DFT results

formula	system	theory	length of the new B-O bond in the product [Å]
α-Al2O3(0001) bearing 15.3 bridging OH per nm² (hydroxylated)	reaction O-BCl2* + H2O → O-BCl(OH)* + HCl (co-reactant's ligand exchange; following O-H* + BCl3 → O-BCl2* + HCl; the grafted B is bonded to one O of the surface), computational cell spanning 1.37 nm^2	r2SCAN+rVV10	1.36